- ordered Zr0.5Ti0.5Cu (space group #225): r2SCAN meta-GGA colour parameter L* 69, CIE 1976 a* coordinate 10, colour coordinate b* -3, colour coordinate C* (CIELAB) 10
- SnTe2 (space group #164): r²SCAN+rVV10 colour parameter L* 70, CIE 1976 a* coordinate -3, colour coordinate b* 8, colour coordinate C* (CIELAB) 9